Crystal & Symmetry & Method & Result \\
\hline
La4IrTe2Se & P2/m & r2SCAN+rVV10 & DOS at E$_F$ with SOC 0.66 per eV per atom \\
ScAg$_2$Bi & No. 123 & r2SCAN & DOS at E$_F$ with SOC 0.28 per eV per atom \\
FePt$_5$Cu$_4$ & No. 123 & r2SCAN & DOS at E$_F$ with SOC 0.62 per eV per atom; atomization energy per atom with SOC 4.79 eV atom⁻¹ \\
SrAuSn & P-6m2 & r2SCAN & DOS at E$_F$ with SOC 0.30 per eV per atom \\
Ta$_4$RhPt$_3$ & No. 12 & r2SCAN & DOS at E$_F$ with SOC 0.56 per eV per atom; atomization energy per atom with SOC 7.01 eV atom⁻¹ \\
C14 Laves phase HoRe$_2$ & - & r2SCAN & DOS at E$_F$ with SOC 0.71 per eV per atom \\
Sc$_2$CoSn$_6$ & No. 65 & r2SCAN & DOS at E$_F$ with SOC 0.43 per eV per atom \\
LaRhPtAl$_5$ & No. 44 & r2SCAN & DOS at E$_F$ with SOC 0.32 per eV per atom; atomization energy per atom with SOC 4.93 eV atom⁻¹ \\
Sc2Pt4ZnSi3 & P-4m2 & r2SCAN & DOS at E$_F$ with SOC 0.56 per eV per atom; atomization energy per atom with SOC 5.37 eV atom⁻¹ \\
Pb2CdRuO6 & P21/c & r2SCAN & DOS at E$_F$ with SOC 0.17 per eV per atom \\
Fe$_2$WGa & No. 225 & r2SCAN & DOS at E$_F$ with SOC 0.39 per eV per atom \\
Sr3Pt & P6322 & r2SCAN & DOS at E$_F$ with SOC 0.39 per eV per atom \\
CoIr3 & P-6m2 & r2SCAN & DOS at E$_F$ with SOC 0.92 per eV per atom; atomization energy per atom with SOC 5.91 eV atom⁻¹ \\
Sr$_3$Sc$_2$Bi$_4$ & No. 12 & r2SCAN+rVV10 & DOS at E$_F$ with SOC 0.49 per eV per atom \\
YCuSn & No. 129 & r2SCAN & DOS at E$_F$ with SOC 0.29 per eV per atom \\